1. (100)-oriented rutile-type IrO2 surface, 9.1 Å film: r2SCAN+D3(BJ) density of electronic states g(E) within roughly 0.2 eV on either side of the Fermi level 0.711 states/eV per atom
2. FeS [Pnma], (001) surface, 11.1 Å film: WC (remark: doubtful) density of electronic states g(E) within roughly 0.2 eV on either side of the Fermi level 0.798 states/eV per atom